Computed values

formula & symmetry & system & theory & remark & result & measured \\
\hline
In$_2$LaCsCl$_6$ & #146 & - & PBEsol & - & lowest optical phonon at the zone centre (negative if imaginary) 37.40 cm⁻¹ & - \\
Hf2TiVO8 & Pmmm & - & PBEsol & - & magnetic moment 0.08 μB/atom & - \\
NbSr$_2$N$_3$ & #15 & biaxially strained by +2% in the (001) plane, cell otherwise fixed & HSE06 & - & mean distance to the nearest neighbour 2.154 Å; shortest distance from Sr to its first shell of neighbours 2.615 Å; longest distance from Sr to its first shell of neighbours 2.848 Å & - \\
InSb$_4$Te$_7$ & #164 & biaxially strained by +1.6% in the (0001) plane & r2SCAN+D3(BJ) & - & volume 32.4 Å³/atom & - \\
Cu$_2$Y$_2$O$_5$ & #84 & - & PBEsol & without LO-TO splitting & highest zone-center phonon 597 cm-1 & - \\
Ga$_6$NP$_4$As & #156 & - & BEEF-vdW & - & shear modulus (Hill average) 40.03 GPa; Young's modulus (Hill average) 102.1 GPa; elastic constant C11 125.2 GPa; elastic constant C12 61.60 GPa; elastic constant C13 35.38 GPa; elastic constant C33 166.3 GPa & - \\
silicon & #12 & biaxially strained by +1.2% in the (010) plane & rSCAN & - & hole mass (harmonic mean over directions) 0.242 m_e & unstrained Si (phase not stated): hole mass = 0.16 m_e (smallest effective mass) \\
SnAg$_3$F$_7$ & #160 & - & LDA & - & electron effective mass 0.44 m_e & - \\
ZnNi$_4$Sc & #216 & biaxially strained by -0.75% in the (001) plane & r²SCAN & - & density 7.726 g/cm³; mean distance to the nearest neighbour 2.469 Å; shortest distance from Zn to its first shell of neighbours 2.752 Å; longest distance from Zn to its first shell of neighbours 2.888 Å; strain normal to the (001) plane 0.755 % & - \\
PbNaSb & #186 & - & LDA & doubtful: it relaxed to a cell whose proportions differ from the given one's by over 8% & computed band gap 0.00 eV & - \\
CdPb$_4$S$_2$Se$_3$ & #166 & - & HSE12s+SOC & - & volume 26.7 Å³/atom & - \\
Rh2Al3 & I4/mmm & - & OFR2 & doubtful: it includes the strain energy of another functional's geometry & formation energy -0.86 eV/atom & - \\
Sn2Hg3Se2Te3 & C2/m & - & PET-OMAD-S (machine-learned potential) & - & lowest optical phonon at the zone centre (negative if imaginary) 25.64 cm⁻¹ & - \\
Mo$_{10}$B$_4$AsP & #97 & uniaxial strain ∥ [100]: +1% & r2SCAN+D3(BJ) & - & density of states within about 0.4 eV of the Fermi level 0.632 states/eV per atom; energy relative to the unstrained cell 1.327 meV/atom; uniaxial stress, positive in tension 3.310 GPa & - \\
9R-barium germanate & #166 & - & LDA & - & electron effective mass 0.34 m_e & - \\
ReMoTe$_4$ & #187 & - & LAK & - & density of states within about 0.2 eV of the Fermi level 0.555 states/eV per atom & - \\
NiPt$_3$Co$_2$Fe$_6$ & #38 & - & SevenNet-l3i5 (machine-learned potential) & - & formation energy -0.19 eV/atom & - \\
tungsten hexachloride & #148 & under an applied pressure of 4.5 GPa & vdW-DF-C09 & - & hole mass (harmonic mean over directions) 0.571 m_e & - \\
HgCdMgSe$_3$ & #20 & - & PBEsol+D3(BJ) & doubtful: this method may have relaxed the cell to another structure than the given one & electron effective mass 0.11 m_e & - \\
FeRuP$_4$ & #10 & biaxially strained by +2% in the (001) plane & r2SCAN+rVV10 & - & electron effective mass 1.15 m_e & - \\
ZrAg$_2$MgSe$_4$ & #82 & at the lattice parameters of MgAg$_2$TiSe$_4$ & r2SCAN+D3(BJ) & - & hole mass (harmonic mean over directions) 1.032 m_e & - \\
C$_{14}$H$_9$I & #62 & under an applied pressure of 6 GPa & HSE06+D3(BJ) & doubtful: the cell isn't fully relaxed & electron effective mass 0.81 m_e & - \\
CdZnNa$_2$As$_2$ & #115 & - & r²SCAN & - & formation energy -0.49 eV/atom & - \\
Hg$_2$Cd$_5$Se$_2$Te$_5$ & #160 & - & SevenNet-l3i5+D3(BJ) (machine-learned potential) & without LO-TO splitting & highest zone-center phonon 183 cm-1 & - \\